{"compound": "ZnS", "space_group": "P63mc", "system": "wurtzite structure, in tension along [2-1-10], other stresses relaxed", "method": "r2SCAN", "distance between the Zn-S neighbours that the load stretches most (at 12.5% tensile strain) [Å]": 2.436, "distance between the Zn-S neighbours that the load stretches most (at 15% tensile strain) [Å]": 2.462, "distance between the Zn-S neighbours that the load stretches most (at 17.5% tensile strain) [Å]": 2.491, "distance between the Zn-S neighbours that the load stretches most (at 20% tensile strain) [Å]": 2.519, "distance between the Zn-S neighbours that the load stretches most (at 22.5% tensile strain) [Å]": 2.549, "distance between the Zn-S neighbours that the load stretches most (at 25% tensile strain) [Å]": 2.581}